DFT results

With r²SCAN, we obtain for a (001)-oriented SrMg<sub>2</sub>InGe surface (space group No. 107) (top layer In, then 2 Mg) a WF of 4.40 eV.